First-principles data

r2SCAN+rVV10 gives AcOI [P4/nmm] a net moment of 0.00 μB/atom.